DFT results

Task: estimate the GGA-PBEsol result for a Ti-on-Y substitution (TiY) in YAg2Si2 (#139) (1 in 5) (remark: doubtful).
Answer: net μ_spin per cell 0.225 μ_B

Task: estimate the r2SCAN meta-GGA result for Ti substituting for K in cubic perovskite potassium tantalum oxide (1 in 8) (remark: doubtful: the moment doesn't fit the electron count, so bands are partly filled on this k-mesh).
Answer: net μ_spin per cell 1.897 μ_B and largest local magnetic moment (spin contribution) 1.426 μ_B

Task: estimate the GGA-PBEsol result for a neutral K-site vacancy (VK) (site 1 of 2) in dipotassium diselenide (#189) (36-atom cell) (remark: doubtful).
Answer: net μ_spin per cell 0.456 μ_B and largest local magnetic moment (spin contribution) 0.035 μ_B

Q: What does r2SCAN+rVV10 give for a Cd-on-Ga substitution (CdGa) in NiGaAlO4 (#74) (1 in 4) (remark: not the ground state)?
A: The net μ_spin per cell is 7 μ_B and the largest local magnetic moment (spin contribution) is 1.587 μ_B.

Task: estimate the GGA-PBEsol result for Sb substituting for Mg in MgCN2 (P63/mmc) (1 in 18).
Answer: net μ_spin per cell 1 μ_B and largest local magnetic moment (spin contribution) 0.275 μ_B

Task: estimate the HISS result for W substituting for Mo (site 2 of 2) in Y3MoO6 (R-3) (1 in 4) (remark: doubtful: the cells may be in different spin or electronic states, so their differences needn't come from the stated change).
Answer: net μ_spin per cell 6 μ_B

Q: What does r2SCAN+rVV10 give for K substituting for Rb in RbMgCrF6 (P312) (25% K)?
A: The net μ_spin per cell is 12 μ_B and the largest local magnetic moment (spin contribution) is 2.553 μ_B.

Q: What does HSE06 hybrid DFT give for a Si-on-Al substitution (SiAl) (site 4 of 5) in GaAl5P5As (#156) (1 in 20) (remark: doubtful)?
A: The net μ_spin per cell is 0.500 μ_B and the largest local magnetic moment (spin contribution) is 0.007 μ_B.

Task: estimate the HSEsol result for a Cd-on-Ga substitution (CdGa) (site 3 of 3) in ordered In0.25Ga0.75Se (#186) (1 in 18) (remark: doubtful).
Answer: net μ_spin per cell 0.997 μ_B

Task: estimate the r2SCAN meta-GGA result for a Mn-on-Ta substitution (MnTa) in tantalum pentoxide (#59) (25% Mn).
Answer: net μ_spin per cell 2 μ_B and largest local magnetic moment (spin contribution) 1.758 μ_B

Q: What does vdW-DF-cx+SOC give for a neutral W vacancy in UWB4 (Cmmm) (24-atom cell) (remark: doubtful)?
A: The net μ_spin per cell is 1.216 μ_B.

Task: estimate the r2SCAN+rVV10 result for a neutral Pd-site vacancy (VPd) (site 3 of 4) in MnPd9Ga2 (#123) (48-atom cell) (remark: not the ground state; doubtful).
Answer: net μ_spin per cell 17.98 μ_B

Q: What does r2SCAN meta-GGA give for a neutral Y-site vacancy (VY) in YGaF6 (#225) (32-atom cell)?
A: The net μ_spin per cell is 3 μ_B and the largest local magnetic moment (spin contribution) is 0.413 μ_B.

Task: estimate the DFT-LDA result for Fe substituting for Mn in Mn2SCl2 (C2/m) (1 in 12).
Answer: net μ_spin per cell 1 μ_B and largest local magnetic moment (spin contribution) 4.391 μ_B

Task: estimate the GGA-PBEsol result for the neutral I self-interstitial (I_i) in BeCu2I4 (#121) (35-atom cell) (remark: doubtful).
Answer: net μ_spin per cell 0.333 μ_B and largest local magnetic moment (spin contribution) 0.058 μ_B

Task: estimate the optPBE-vdW result for a vanadium-on-La substitution in hexagonal lanthanum oxide (1 in 18).
Answer: net μ_spin per cell 1.998 μ_B and largest local magnetic moment (spin contribution) 1.740 μ_B

Q: What does PBEsol+SOC give for a neutral H interstitial in CuRhF6 (R-3) (32-atom cell)?
A: The net μ_spin per cell is 6.937 μ_B, the largest local magnetic moment (spin contribution) is 0.779 μ_B and the maximum absolute site-resolved orbital moment m_orb is 0.081 μ_B.

Task: estimate the r2SCAN meta-GGA result for V substituting for Co in D019 WCo3 (P63/mmc) (1 in 18) (remark: doubtful).
Answer: net μ_spin per cell 10.27 μ_B

Task: estimate the HSE06 hybrid DFT result for a Hg-on-Tl substitution (HgTl) in GdTlSe2 (#166) (1 in 7) (remark: doubtful).
Answer: net μ_spin per cell 50 μ_B

Task: estimate the r2SCAN meta-GGA result for a Se-on-Bi substitution (SeBi) in rhombohedral BiAlO3 (#161) (1 in 8).
Answer: net μ_spin per cell 0.999 μ_B and largest local magnetic moment (spin contribution) 0.425 μ_B

Q: What does r2SCAN meta-GGA give for a Cl-on-Se substitution (Cl_Se) in Au3VSe4 (#215) (1 in 16) (remark: doubtful: the run may have ended in a false, metastable or unconverged electronic or spin state)?
A: The net μ_spin per cell is 1.046 μ_B and the largest local magnetic moment (spin contribution) is 1.358 μ_B.

Task: estimate the TASK result for an As-on-O substitution (AsO) (4-fold site) in pyrochlore indium disilicate (1 in 28).
Answer: net μ_spin per cell 1 μ_B and largest local magnetic moment (spin contribution) 0.222 μ_B

Task: estimate the r2SCAN+D3(BJ) result for a Ge-on-Al substitution (GeAl) in strontium thioaluminate (#66) (1 in 12).
Answer: net μ_spin per cell 1 μ_B and largest local magnetic moment (spin contribution) 0.197 μ_B

Task: estimate the DFT-LDA result for a neutral Na vacancy in Rb2NaP (P63/mmc) (32-atom cell).
Answer: net μ_spin per cell 1 μ_B and largest local magnetic moment (spin contribution) 0.260 μ_B